Simulation summary

## Sr16Cu8O23 (P-1)
DFT-r2SCAN results
formation enthalpy: -2.31 eV/atom

## Mg6ZnGa (Amm2)
DFT-r2SCAN results
Drude plasma energy ħΩ_p: 6.34 eV
RMS Fermi velocity: 9.68 ×10⁵ m/s
ρλ: 12.5 ×10⁻¹⁶ Ω m²
ħω_p,min: 6.28 eV
ω_p,max: 6.41 eV
electrical resistivity times electron mean free path (ρ·λ) for transport along the best axis: 11.8 ×10⁻¹⁶ Ω m²

## VCoNi14 (Amm2)
DFT-r2SCAN results
number of electrons in occupied 3d states per V atom: 4.0
occupied V 3d band centre relative to E_F: -2.79 eV
number of electrons in occupied 3d states per Co atom: 7.8
occupied Co 3d band centre relative to E_F: -2.83 eV
number of electrons in occupied 3d states per Ni atom: 8.8
occupied Ni 3d band centre relative to E_F: -2.34 eV

## AgAu2Sn6 (C2/m)
DFT-r2SCAN results
unscreened intraband plasma energy: 4.22 eV
minimum unscreened plasma energy over polarizations: 3.57 eV
lowest plasmon energy ħω_pl: 12.64 eV
−ε_1/ε_2 at 633 nm: 0.50
solar absorptance of an opaque sample: 29 %
daylight transmittance of a 10 nm film: 13 %

## triclinic Cs₂CuPu₃O₁₂ (#2)
r²SCAN+U results
first-neighbor distance r(Pu–O): 1.81 angstrom
first-neighbor distance r(Cu–O): 1.92 angstrom
first-neighbor distance r(Cs–O): 3.17 angstrom

## hexagonal Nb₂VFe₃ (#194)
DFT-r2SCAN results
net spin moment: 0.00 μB/atom

## monoclinic RbK₂GdCr₂O₈ (#5)
r²SCAN+U results
net magnetization: 0.45 T

## orthorhombic HfZr₂Ni₂AuZn₃ (#38)
DFT-r2SCAN results
L* value: 82
colour parameter a*: -1
color parameter b*: 3
chroma C*: 3

## ZrNbFe (Amm2)
DFT-r2SCAN results
net spin moment: 0.00 μB/atom

## triclinic ordered Hf₀.₅Ti₀.₅Nb₂ (#2)
DFT-r2SCAN results
reflectance at a wavelength of 450 nm: 53 %
reflectance at a wavelength of 550 nm: 56 %
reflectance at a wavelength of 633 nm: 64 %
reflectance at a wavelength of 650 nm: 66 %

## tetragonal Sc₂PdZn (#123)
DFT-r2SCAN results
PDOS(E_F) of scandium 3d orbitals per eV per atom of Sc: 0.77
PDOS(E_F) of palladium 4d orbitals per eV per atom of Pd: 0.16
PDOS(E_F) of zinc 3d orbitals per eV per atom of Zn: 0.015

## tetragonal Sr₂PdSn₈ (#123)
DFT-r2SCAN results
DOS at E_F: 0.36 per eV per atom

## orthorhombic K₂AgZnCl₅ (#36)
r²SCAN+rVV10 results
average atomic basin volume of potassium from Bader analysis: 20.1 Å3
average atomic basin volume of silver from Bader analysis: 20.4 Å3
average atomic basin volume of zinc from Bader analysis: 12.2 Å3
average atomic basin volume of chlorine from Bader analysis: 30.3 Å3

## Pb3SnTe4 (Pm-3m)
r²SCAN+rVV10 results
stiffness coefficient c11: 127 GPa
stiffness coefficient c12: 4.2 GPa
stiffness coefficient c44: 15.9 GPa

## tetragonal Mg₂HfRh₄Sn (#123)
DFT-r2SCAN results
density of states at the Fermi level with spin-orbit coupling: 0.26 per eV per atom

## tetragonal SmMnSbO (#129)
r²SCAN shifted to the HSE06 gap results
remark: 4f levels left out
theoretical blueshift of the absorption onset from the bandgap: 0.44 eV
direct-transition absorption onset at α = 10 × 10⁴ cm⁻¹: 2.27 eV
absorption coefficient at 589 nm from direct transitions: 6.1 per μm
ideal solar conversion efficiency of a 0.5 micron thick PV cell without phonon-assisted absorption: 19.9 %

## cubic NbRuIrZn (#216)
DFT-r2SCAN results
Re(ε) at 633 nm: 24
ε″(633 nm): 29

## orthorhombic Y2TiO5 (Pnma)
DFT-r2SCAN results
electron DOS mass m_de: 4.9 m0
electron effective density of states (Nc) at room temperature: 2.7e+20 cm^-3
energy of the next conduction band above the lowest one: 0.00 eV
effective hole mass: 2.0 m0
hole DOS effective mass: 6.4 m0
effective density of states in the valence band at room temperature: 4.1e+20 cm^-3

## monoclinic Na₅Mo₂F₁₃ (#12)
r²SCAN+U shifted to the HSE06 gap results
direct-transition absorption onset at α = 1 × 10⁴ cm⁻¹: 4.42 eV
theoretical blueshift of the absorption onset from the bandgap: 0.45 eV
direct-transition absorption onset at α = 10 × 10⁴ cm⁻¹: 7.18 eV
absorption coefficient at 589 nm from direct transitions: 0.00 per μm
ideal solar conversion efficiency of a 0.5 micron thick PV cell without phonon-assisted absorption: 0.0 %

## W3Rh2Ir3 (Immm)
DFT-r2SCAN results
number of electrons in occupied 5d states per W atom: 4.8
occupied W 5d band centre relative to E_F: -3.40 eV
number of electrons in occupied 4d states per Rh atom: 8.2
occupied Rh 4d band centre relative to E_F: -3.30 eV
number of electrons in occupied 5d states per Ir atom: 7.8
occupied Ir 5d band centre relative to E_F: -3.75 eV

## CsNaHgCl4 (P21/m)
r²SCAN+rVV10 results
energy above the convex hull: 64 meV per atom
E_coh per atom: 2.75 eV/atom
density: 3.89 g/cm^3
spin-orbit-corrected formation energy per atom: -1.622 eV/atom

## MgTaN2 (I41/amd)
DFT-r2SCAN results
modulus of rigidity: 192 GPa
modulus of elasticity in tension: 464 GPa
Poisson ratio (ν): 0.21
density: 9.53 g/cm^3
bulk modulus (K): 261 GPa
universal anisotropic index: 0.15

## monoclinic TiSnO₄ (#8)
DFT-HSE06 results
theoretical smallest direct gap: 3.67 eV
theoretical band gap including spin-orbit coupling: 3.67 eV
theoretical smallest direct gap including spin–orbit coupling (SOC): 3.67 eV

## triclinic C₈H₆ClN₃O (#2)
r²SCAN+rVV10 results
first-neighbor distance r(C–Cl): 1.74 angstrom